Calculated properties

At the DFT (r2SCAN) level, (10-10) cleavage with H occupying interstitial sites on the fracture plane in GaN (P63mc, hexagonal) (B4 structure, planar density of hydrogen atoms 6.04/nm², equivalent to 1 in each primitive cell of the plane, zero net cell charge, atomic layers 1.84 Å apart at the cut, each half ending in Ga and N, relaxed post-cleavage surface carrying H) (remark: the guests shear the closed cell, which makes the changes in the works too low) shows an electron work function (of the face with H) of 3.9 eV.

At the DFT (r2SCAN) level, the (100) face of ZnTe (F-43m, cubic) (18.3 Å thick slab with Zn- and Te-terminated faces, cleaved between planes 1.53 Å apart, relaxed in a (1×1) surface cell) (remark: the clean faces are a reconstruction, which may need heat to form; may depend on the slab's thickness) shows an electron work function (on the side cut with Zn outermost) of 4.0 eV and an electron work function (on the side cut with Te outermost) of 6.3 eV.

At the DFT (r2SCAN) level, decohesion at a (100) layer of rhodium atoms substituting for molybdenum in Mo (Im-3m, cubic) (Rh at the cleaved surface after relaxation, Rh areal density 2.52 nm⁻², i.e. 1 per 4 in-plane primitive cells, uncharged cell, interlayer spacing 1.58 Å at the cut) (remark: r2SCAN probably overstates the clean faces' magnetism) shows an electron work function (of the face with Rh) of 3.8 eV.

According to LDA on rescaled PBEsol geometries, the (354) surface of Ni (Fm-3m) (unreconstructed, vicinal to (111)) (remark: not checked against measurements) has an electron work function of 5.2 eV. When Ni (fcc, Fm-3m) is measured, the work function is 5.15 eV.